First-principles data

Q: What does HSE06 on r2SCAN geometries give for a Zn atom (neighbours O at 1.94, 1.99, 2.02 and 2.07 Å; H at 1.67 Å; nearest metal Ga at 2.91 Å; 1.67 Å from the defect) at interstitial H (charge 0; as H on metal; nearest metals Zn at 1.7 Å, Zn at 1.7 Å, Ga at 3.0 Å, Zn at 3.3 Å and In at 3.4 Å) in low-density a-InGaZnO4 model with ρ = 5.53 g·cm⁻³ (remark: a learned potential made the glass; the structure isn't a minimum in HSE06; the isotropic part lacks core polarization; this form is never the stable one in HSE06)?
A: The isotropic ⁶⁷Zn hyperfine coupling constant is -9.7 MHz, the smallest-magnitude principal value of the ⁶⁷Zn hyperfine tensor is 13.3 MHz, the principal value of A(⁶⁷Zn) with the second-largest magnitude is -18.2 MHz and the ⁶⁷Zn hyperfine tensor eigenvalue of greatest magnitude is -24.2 MHz.

Q: What does scalar-relativistic ωB97M-V give for a two-atom system of uncharged Ge and Re in free space (head-on approach along the lowest potential curve found, at the stated c.m. energy) (remark: not checked against measurements; lacks spin-orbit coupling, which matters here)?
A: The distance of closest approach at 1 eV is 1.851 Å, the distance of closest approach at 3 eV is 1.770 Å, the distance of closest approach at 10 eV is 1.612 Å, the distance of closest approach at 30 eV is 1.398 Å and the distance of closest approach at 100 eV is 1.129 Å.

Task: estimate the rev-vdW-DF2 result for CH3CH(CH2)CH3* → CH3C(CH2)CH3* + H* on Al/Sc-terminated Al3Sc(111) (remark: this method missed its lab check).
Answer: forward barrier Ea,fwd, referenced to the adsorbed reactant 0.65 eV

Task: estimate the r²SCAN result for wurtzite ZnS with 25% Cd on the cation sublattice (zero stress, single Zn36Cd12S48 SQS, monodomain state) (remark: not checked against measurements).
Answer: elastic tensor component C11 113 GPa, elastic tensor component C12 57 GPa, elastic tensor component C13 46 GPa, elastic tensor component C33 132 GPa and elastic tensor component C44 25 GPa

Q: What does harmonic transition-state theory on RPBE//rev-vdW-DF2 give for the reaction CCC* → C2* + C* on Ru(10-11)?
A: The log10 kf(200 °C) in s⁻¹ is 4.4, the log10 kf(300 °C) in s⁻¹ is 5.9, the log10 kf(400 °C) in s⁻¹ is 7.0 and the log10 of the reverse rate constant in s⁻¹ at 300 °C, per site at unit coverages is 0.5.

Task: estimate the r2SCAN+rVV10 result for SiMe3(OEt) adsorbed on 4H-SiC(0001), with one OH on each top Si atom (coverage 1.02 per nm², intact) (remark: an idealized termination).
Answer: net QTAIM charge of the adsorbate 0.03 e and adsorption-induced change in vacuum level, ΔE_vac -0.42 eV

Q: What does r2SCAN+rVV10 give for wurtzite AlN with 16.7% Be and 16.7% Zr on the cation sublattice (0 GPa, Al32Be8Zr8N48 quasirandom supercell, single configuration) (remark: this method missed its lab check)?
A: The ε∞,⊥ is 5.06 and the ε∞ parallel to c is 5.25.

Q: What does r²SCAN give for the Pd(i) defect in TiN [Fm-3m] (remark: not checked against measurements)?
A: The Pd defect formation energy (reference: elemental bulk Pd) is 10.18 eV.

Q: What does ωB97M-V//ωB97X-D3(BJ) give for dissociative electron capture by gaseous RhCl(OH) to form the RhCl⁻ anion and neutral OH (remark: not checked against measurements; spin-contaminated)?
A: The 0 K thermochemical limit for the reaction is 1.40 eV.

Task: estimate the ωB97X-D3(BJ) result for the ligand redistribution TiF4(g) + AlH3(g) → TiHF3(g) + AlH2F(g).
Answer: molar reaction entropy ΔrS at T = 298 K and p = 1 bar 26.2 J/(mol K) and reaction zero-point energy change ΔE_ZPE 2.3 kJ/mol

Q: What does binary-encounter-Bethe (BEB) theory on Hartree-Fock orbitals with an ωB97M-V threshold give for gaseous BiMe (name: methylbismuth) (remark: not checked against measurements)?
A: The peak total electron-impact ionisation cross-section is 8.90 Å² and the E(σ_max) for electron-impact ionization is 52 eV.

Task: estimate the r2SCAN on r2SCAN+rVV10 geometries result for an F atom (bonded to C of the surface) of reacted ClF3 (split into ClF (with no bond to the surface), CH3F (with CH3 from the slab, with no bond to the surface) and F (on Si)) on (101)-oriented α-cristobalite SiO2 with 4.9 × 10¹⁴ surface Si-CH3 groups/cm² (0.61 nm⁻² coverage) (remark: other products may be lower).
Answer: Q_Bader of F (ground state) -0.68 e, QTAIM charge of F in the presence of the core hole, including the hole's charge 0.07 e and increase in the adsorbate's Bader electron population with the core hole (an overestimate of the charge transfer) 0.25

Task: estimate the PBE0-D3(BJ)/SMD//B3LYP-D4 result for Si-Si scission by H2O(l) (Si model cluster: Si(OH)3-SiH3) (2 additional explicit water molecules, pure water, associative mechanism) (remark: this method missed its lab check).
Answer: Gibbs free energy of association of the separated reactants into the reactant complex at 25 °C 10.3 kJ/mol, Gibbs free energy at 25 °C of adduct intermediate Int1 referenced to the infinitely separated reactants 89.4 kJ/mol, G(INT2, adduct) − G(separated reactants) at 25 °C 67.4 kJ/mol, Gibbs energy of the third transition state relative to the separated reactants (Si-Si breaks, 25 °C) 94.1 kJ/mol and Gibbs free energy of the product complex relative to the separated reactants at 25 °C -85.0 kJ/mol

Q: What does HSE06 on r2SCAN geometries give for a Zn atom (bonded to 4 O; 3.66 Å from the defect) at an O vacancy (charge +2; the missing O was bonded to 2 In, 1 Ga and 1 Zn; nearest metals In at 2.2 Å, Ga at 2.3 Å, In at 2.3 Å, Zn at 2.9 Å and Zn at 3.4 Å) in amorphous 2:1:3 indium-gallium-zinc oxide (remark: such values missed their lab check; a learned potential made the glass; includes a lasting rearrangement of the glass)?
A: The ⁶⁷Zn quadrupole coupling constant (C_Q) is 18.5 MHz.

Q: What does ωB97M-V//ωB97X-D3(BJ) give for F-atom loss on electron ionization of gaseous SiFCl3 (products: SiCl3⁺ + F + 2 e⁻) (remark: not checked against measurements)?
A: The 0 K thermochemical limit for the reaction is 14.39 eV.

Q: What does B2GP-PLYP-D3(BJ)//ωB97X-D3(BJ) give for gaseous ZrCl (name: zirconium monochloride) (remark: a ground state's spin is unsure)?
A: The vertical ionization energy is 6.58 eV.

Q: What does r²SCAN give for an O atom (bonded to 4 In; to 3 In without the defect; 2.73 Å from the defect) at an O vacancy (charge 0; the missing O was bonded to 4 In; nearest metals In at 1.8 Å, In at 2.0 Å, In at 2.8 Å, In at 2.8 Å and In at 3.7 Å) in a-In-Zn-O (cation ratio In:Zn = 5:1) (remark: such values missed their lab check; a learned potential made the glass; the structure isn't a minimum in HSE06; it may ionize in a larger cell; includes a lasting rearrangement of the glass; the sign means little, as η is near 1)?
A: The ¹⁷O QCC (C_Q) is 4.16 MHz and the asymmetry parameter of the nuclear quadrupole interaction is 0.94.

Task: estimate the r²SCAN result for an added oxygen atom in amorphous MoN (mean over cells, most stable site half filled in equilibrium with ideal triplet O2 gas) (remark: not checked against measurements; a most stable site has a host atom moved to another place, and a lower one may have been missed; a learned potential made the glass).
Answer: log₁₀[p_gas(25 °C)/bar] -95.1, log₁₀[p_gas(100 °C)/bar] -74.1 and log₁₀[p_gas(400 °C)/bar] -36.9

Task: estimate the PBE0-D3(BJ)//ωB97X-D3(BJ) result for gaseous RhOF2⁺ (singlet, cation of: difluorooxorhodium) (remark: a ground state's spin is unsure).
Answer: E(triplet) − E(singlet) -0.01 eV and electronic energy of the quintet relative to the singlet 0.41 eV

Task: estimate the ωB97X-D3(BJ) result for gaseous SnMe2(OH)2 (name: dihydroxodimethyltin).
Answer: center-to-ligand Sn-C separation 2.113 Å, center-to-ligand Sn-O separation 1.971 Å, C–Sn–C valence angle 121 degrees, narrowest C–Sn–O angle 103 degrees, ∠(C–Sn–O)_max 111 degrees and O–Sn–O valence angle 106 degrees

Task: estimate the PBE0-D3(BJ) on r2SCAN+rVV10 geometries result for one Ne atom in BPSG (Si28B6P4O75 model, Si:B:P = 14:3:2) (site of lowest insertion energy in one supercell, nearest atom of the unperturbed glass 2.83 Å from its center, tightest contact Ne–O 2.86 Å) (remark: not checked against measurements; the glass is a bond-switching model).
Answer: binding energy of the dissolved species in the host (free gas as zero, negative if bound) -0.06 eV

Task: estimate the LDA result for polar orthorhombic (Pca21) ZrO2 with Lu on 18.8% of the cation sites and compensating vacancies on 4.69% of the O sites (stress-free, one quasi-random Zr26Lu6O61 cell, single domain, axis 1 the long one and 3 along the polarization as counted from fluorite) (remark: not checked against measurements; the polar phase is strongly distorted).
Answer: piezoelectric strain coefficient d31 4.1 pm/V, piezoelectric strain coefficient d32 -2.6 pm/V, piezoelectric strain coefficient d15 4.4 pm/V and piezoelectric strain coefficient d24 9.6 pm/V

Q: What does r²SCAN give for an O atom (bonded to 3 In and 1 Zn; 3.10 Å from the defect) at an O vacancy holding one H (charge -1; as H on metal; the missing O was bonded to 4 In; nearest metals In at 1.9 Å, In at 2.2 Å, In at 2.3 Å, In at 2.7 Å and Zn at 2.9 Å) in a-In-Zn-O (cation ratio In:Zn = 1:2) (remark: not checked against measurements; a learned potential made the glass; it may ionize in a larger cell; metals trap two of the electrons, and in HSE06 such forms are almost never as stable as charge +1; without the cell's charged background, about 0.2 eV higher per unit of positive charge; with the core hole its sign may differ)?
A: The ΔEB(O 1s, initial state) with respect to the pristine-film O average is -0.23 eV and the O 1s binding energy shift in the initial-state approximation, relative to the same atom without the defect is -0.08 eV.

Q: What does PBE0-D3(BJ)//ωB97X-D3(BJ) give for the gas-phase ion-pair formation e⁻ + SiF3(SMe) → SiF3⁻ + SMe⁺ + e⁻ (remark: not checked against measurements)?
A: The 0 K thermochemical limit for the reaction is 10.70 eV.